Simulation summary

Task: estimate the r²SCAN result for Cs$_{3}$Co$_{2}$Br$_{8}$ [No. 166].
Answer: avg. spin mag. moment per Co (own + induced) 3.49 μ_B